When an O atom (bonded to 3 In and 1 Zn; 3.88 Å from the defect) at interstitial H (charge -1; as H on metal; nearest metals Zn at 1.5 Å, In at 2.2 Å, Zn at 2.5 Å, In at 2.6 Å and Zn at 2.8 Å) in amorphous In-Zn-O with In:Zn = 1:2 is calculated with LAK on r2SCAN geometries (remark: such values missed their lab check; a learned potential made the glass; usually not the lowest form at this charge; includes a lasting rearrangement of the glass), the oxygen-17 quadrupolar coupling C_Q is 3.33 MHz.